Computed values

| formula | space group | case | method | remark | surface energy referenced to the bulk and molecular H$_2$ [J/m^2] |
|---|---|---|---|---|---|
| 3C-carborundum(110) slab | F$\bar{4}$3m, cubic | H-passivated thin film, t = 13.9 Å | LDA | doubtful: it includes the strain energy of another functional's geometry | -0.400 |
| wurtzite Si$_{0.5}$Ge$_{0.5}$(10$\bar{1}$0) slab | - | H-passivated thin film, t = 16.9 Å | PET-MAD-S 1.6 (machine-learned potential) | - | 0.277 |
| elemental silicon-I(001) slab | - | H-passivated thin film, t = 4.1 Å | LAK | doubtful: it includes the strain energy of another functional's geometry | 0.358 |
| 4H-germanium(0001) slab | - | H-passivated thin film, t = 13.3 Å | r2SCAN | doubtful: it includes the strain energy of another functional's geometry | 0.265 |
| trigonal ordered Sn$_{0.5}$Ge$_{0.5}$(11$\bar{2}$0) slab | P3m1, trigonal | H-passivated thin film, t = 6.5 Å | PET-MAD-S 1.6 (machine-learned potential) | - | 0.431 |